Calculated properties

| Crystal | Symmetry | Method | Remark | ΔH_f [eV per atom] |
|---|---|---|---|---|
| BiS3SbSe2Sn2 | Cm, #8 | r2SCAN | - | -0.34 |
| NiRuSc2 | P4/mmm, #123 | PET-OMat-S (machine-learned potential) | - | -0.55 |
| CoC4N2H4F2 | Cmmm, #65 | rVV10 | not the ground state | -0.45 |
| Al4B2P5Sb | P3m1, #156 | PET-OMat-S (machine-learned potential) | - | -0.17 |
| Ag3Ba2S2Se2 | I4/mmm, #139 | r2SCAN | - | -1.12 |
| FeSn5 | I4/mcm, #140 | PBEsol | - | 0.08 |
| CuPdPtRu | F-43m, #216 | MACE-MPA-0 (machine-learned potential) | - | 0.22 |
| ordered Hf0.5Ti0.5Cl3 | Fm-3m, #225 | r2SCAN | - | -1.86 |
| BiCl6InNa2 | R3, #146 | PBEsol | - | -1.32 |
| Cd2RuZr6 | P-62m, #189 | OFR2 | - | -0.17 |
| Al4As3Ga4P5 | Pmm2, #25 | r2SCAN+rVV10 | doubtful: it includes the strain energy of another functional's geometry | -0.57 |
| Ge2SSe2Sn | P-3m1, #164 | AM05 | - | -0.34 |
| AsInNi5 | P4/mmm, #123 | rMS-RPBEl | - | -0.18 |
| Mg2O4Pt | Cmmm, #65 | HSE06 | - | -1.90 |
| YLuTi2O7 | C2 | PBEsol | - | -3.37 |
| S3SeSnV | Ima2, #46 | r2SCAN | - | -0.67 |
| MnPt3Si4Y2 | P-4m2, #115 | SevenNet-0 (machine-learned potential) | - | -0.99 |
| S4Se6SiSn4 | P3m1, #156 | rev-vdW-DF2 | - | -0.37 |
| PtSr2Zn | R3m, #160 | r2SCAN+SOC | doubtful: it includes the strain energy of another functional's geometry | -0.63 |
| AlCuNb | Imma, #74 | PBEsol | - | -0.32 |
| Co4Ni3 | I4/mmm, #139 | LDA | doubtful: it includes the strain energy of another functional's geometry | 0.03 |
| CaO6SeTi | P312, #149 | r2SCAN | - | -2.25 |
| CuIrSe4Sn | Imma, #74 | PBEsol | - | -0.35 |
| Ta5V3 | P4/mmm, #123 | MACE-MPA-0 (machine-learned potential) | - | 0.02 |
| stannite CdCu2S4Sn | I-42m, #121 | r2SCAN | - | -0.53 |
| PuSi | F-43m | r2SCAN | not the ground state | 0.69 |
| AgCu3Pd2 | P4/mmm, #123 | BEEF-vdW | - | -0.08 |
| Sr2BaBN3 | P4/mmm | BEEF-vdW | - | -0.90 |
| B82 InNi2 | - | PBEsol | - | -0.05 |
| Pd2In3Bi | Fmm2 | r2SCAN | - | -0.36 |
| ordered NaBr0.5I0.5 | R-3m, #166 | HSE06 | - | -1.60 |
| CoCr2Ir2Ni | Pm, #6 | r2SCAN | doubtful: a missing or small moment may come from starting with too little spin, or none | 0.03 |